Calculated properties

We ran MACE-MPA-0 (machine-learned potential) on TaCoNiSi3 in R3m and found that its lowest Γ-point phonon frequency excluding acoustic modes (imaginary reported as negative) is 98.52 cm-1.
When the (100) surface of ZrTiSi in P4/nmm (7.5 Å film) is calculated with BEEF-vdW, the electron work function is 3.94 eV.
We ran DFT-r2SCAN on CaSb in No. 194 and found that its length of lattice vector a is 4.791 Å and its lattice parameter c is 6.565 Å.
We ran DFT-PBEsol on a (11-20) slab of HgZn3S3Te in No. 156 (slab thickness = 8.0 Å) and found that its surface energy σ is 0.22 J/m2.
We ran DFT-r2SCAN on Hf substituting for Sr (next to 4 P and 3 Pt) in Sr4Pt3P in No. 25 (1 out of 16) (remark: doubtful: the result may have an error that comes from the set-up or the analysis) and found that its average nearest-neighbor distance at the 7-coordinate dopant site is 2.938 Å.
When a 2D form of MgV2Cl6 in No. 12 (1 layer thick) is calculated with r2SCAN+D3(BJ) (remark: not the ground state), the cleaving energy is 0.23 J/m2.
We ran DFT-HSE06 on the (110) surface of Nb4Mn5Al in P4/mmm (6.4 Å film) and found that its calculated band gap is 0.00 eV.
We ran vdW-DF3-opt2 on the neutral Ru vacancy (8-fold site) in Ru3Ir2Cu2Al3 in No. 2 (30-site supercell, all Δμ = 0 relative to the elemental phases) (remark: doubtful: it includes the strain energy of another functional's geometry) and found that its formation energy is 0.75 eV.
When a (101) slab of Ta5W4Cu in No. 123 (slab thickness = 12.6 Å) is calculated with WC (remark: doubtful: it includes the strain energy of another functional's geometry), the surface energy σ is 3.63 J/m2.
When the neutral Cd vacancy (site 2 of 4) in Cd4S3Se in No. 6 (32-site supercell, all Δμ = 0 relative to the elemental phases) is calculated with r2SCAN+D3(BJ), the formation energy is 4.62 eV.
When Mg substituting for Ca in CaGe2O5 in No. 2 (1 out of 4) is calculated with DFT-HSE06, the substitution energy E_sub is 1.60 eV.
We ran DFT-PBEsol on a neutral vanadium antisite on the In site in NbV4In in No. 216 (24-site supercell, all Δμ = 0 relative to the elemental phases) and found that its formation energy is -0.15 eV.
We ran DFT-r2SCAN on a (100) slab of CaBe2Ge2-type SrPd2Sb2 (slab thickness = 9.3 Å) and found that its surface energy σ is 0.70 J/m2.
We ran DFT-HSE06 on a neutral As-on-In antisite in La5In2As in I4/mcm (32-atom cell, from the pure elements) (remark: doubtful: it includes the strain energy of another functional's geometry) and found that its formation energy is -1.55 eV.
We ran DFT-r2SCAN on Pt5Ag4 in No. 139 and found that its formation energy per atom is 0.00 eV/atom.
When the (100) surface of WPtAu in P4/nmm (4.2 Å film) is calculated with TM, the electron work function is 4.75 eV.